DFT results

crystal & space group & case & method & remark & result \\
\hline
clean Ru(0001) surface & - & O atom (in C4CrO4; bonded to C, and to Ru of the surface; O-C 1.21 Å, O-surface Ru 2.24 Å) of reacted Cr(CO)6 (split into C4CrO4 (on Ru) and 2 × CO (on Ru)), at a coverage of 0.99/nm² & RPBE ΔSCF on r²SCAN+rVV10 geometries & its lab check passed, but had no case like this; other products may be lower & core-level O 1s binding energy (from the Fermi level, calibrated to one measured line) 531.33 eV \\
ZnGaInO$_{4}$ & P2/m & (O$_\text{i}$ + O$_\text{i}$) complex, chemically ordered cations, lowest-energy relaxed structure in each charge state & r2SCAN & the pair may not be bound; not checked against measurements & lowest principal value of the elastic dipole (positive if it expands the crystal) (charge 0) 16.0 eV; middle principal value of the elastic dipole (positive if it expands the crystal) (charge 0) 20.2 eV; highest principal value of the elastic dipole (positive if it expands the crystal) (charge 0) 28.5 eV \\
hydroxylated α-cristobalite SiO$_{2}$(101) with 4.9 single silanols per nm² & - & reaction O-BCl2* + H → O-BCl* + HCl (ligand's removal by a hydrogen atom; following O-H* + BCl3 → O-BCl2* + HCl; the grafted B is bonded to one O of the surface), periodic surface cell, 1.63 nm² & transition-state theory on HSE06-D3(BJ)//r²SCAN+rVV10 & not checked against measurements & log10 of the rate of crossing the barrier in s⁻¹ (from the gas at 1 Torr, per free site, 100 °C) -7.6; log10 of the rate of crossing the barrier in s⁻¹ (from the gas at 1 Torr, per free site, 200 °C) -4.9; log10 of the rate of crossing the barrier in s⁻¹ (from the gas at 1 Torr, per free site, 300 °C) -3.1; log10 of the rate of crossing the barrier in s⁻¹ (from the gas at 1 Torr, per free site, 400 °C) -1.8 \\
the reaction SiBrCH3* → CH3* + SiBr* on Si-terminated hexagonal MoSi2(10-11) & - & - & r²SCAN+rVV10//rev-vdW-DF2 & the same calculation in rev-vdW-DF2 missed its lab check & activation barrier from the adsorbed reactant 1.19 eV \\
clean Mo(110) surface & - & band of the in-plane vibration of H bonded to three Mo (mixed with the up-and-down vibration of H bonded to three Mo; the lower in wavenumber of 2 such; one mode per cell) at the reacting site before the step Cl* + H* → HCl (earlier: HCl dissociates at a bond to H), supercell cross-section 1.1 nm² & r²SCAN+rVV10 & not checked against measurements & infrared intensity (per cell, field normal to the surface) 0.4 km/mol \\
HfO$_{2}$ in the tetragonal P42/nmc phase with 6.25% lanthanum and 6.25% tantalum substitution on the cation sublattice & - & zero external stress, random alloy modelled by one Hf$_{28}$La$_{2}$Ta$_{2}$O$_{64}$ SQS & PBEsol & the same calculation in r2SCAN+rVV10 missed its lab check; the tetragonal cell is distorted, and is tetragonal only on average & energy relative to the polar Pca21 phase 37.7 meV per formula unit \\
c-Si & - & (Pt$_\text{Si}$ + Na$_\text{i}$) complex, total spin moment of 0 μB in the +1 charge state and 1 μB in the 0 charge state & DD-r²SCAN & the spin is unsure & transition level above valence band (+1/0) 0.50 eV; transition level below conduction band (+1/0) 0.65 eV \\
freestanding Al$_{2}$O$_{3}$ thin film with (100) surfaces and 6 cation layers derived from the bulk θ structure (C2/m) & - & indices based on a 11.8 × 2.9 × 5.6 Å unit cell, 2×1 supercell, coverage of 5 H$_{2}$O per 33 Å² on each side & r²SCAN+rVV10 & not checked against measurements; some molecules are loosely bound and turn easily; sensitive to the arrangement of H & mean bond length in cation layer 1 (counted from the face with the higher vacuum level) 1.864 Å; mean bond length in cation layer 2 (counted from the face with the higher vacuum level) 1.850 Å; mean bond length in cation layer 3 (counted from the face with the higher vacuum level) 1.850 Å; mean bond length in cation layer 4 (counted from the face with the higher vacuum level) 1.850 Å; mean bond length in cation layer 5 (counted from the face with the higher vacuum level) 1.850 Å; mean bond length in cation layer 6 (counted from the face with the higher vacuum level) 1.864 Å \\